crystal	case	functional	remark	¹⁷O C_Q [MHz]
amorphous-phase InGaZnO4	O atom (bonded to 2 In, 1 Ga and 1 Zn; 2.54 Å from the defect) at an O vacancy (charge +2; the missing O was bonded to 2 In, 1 Ga and 1 Zn; nearest metals Ga at 2.2 Å, Zn at 2.4 Å, In at 2.4 Å, In at 3.0 Å and Zn at 3.4 Å)	HSE06 on r2SCAN geometries	such values missed their lab check; a learned potential made the glass	1.65